DFT results

At the r2SCAN level, substitutional As on the Zn site in LiNbO3-type ZnGeO3 (1 of 8 replaced) shows a unit cell dimension a of 5.072 Å, a c of 13.22 Å, a mean dopant–neighbour distance over the 3 closest atoms of 2.050 Å and a ΔV_atom/V_atom of 3.544 %.